Formula, Symmetry, Theory, Energy of formation [eV per atom]
hexagonal Dy2V3Ir, P63/mmc, DFT-PBE, -0.14
tetragonal LiBiNb2O6, P4/mmm, DFT-PBE, -2.01
rhombohedral Rb2ClI, R-3m, RPBE, -1.75
rhombohedral ReSSe, R3m, DFT (LDA), -0.28